Calculated properties

When Al diffusion along the coincidence interface of Cu(111) with two sheets of graphene (lattice-matched at 12:13 surface cells with a 16.1° twist, mismatch strain of -1.5% and -1.5% taken up by graphene) is calculated with r²SCAN+rVV10 (remark: the same calculation in r2SCAN missed its lab check; an idealized interface), the excess energy of Al on a substitutional site over the most favorable Al configuration there is 0.00 eV, the relative energy of the substitutional Al–vacancy pair on Cu sites, referenced to the most stable Al state there is 0.96 eV and the energy difference between the Al interstitial or interstitialcy and the most stable state of Al there is 0.92 eV.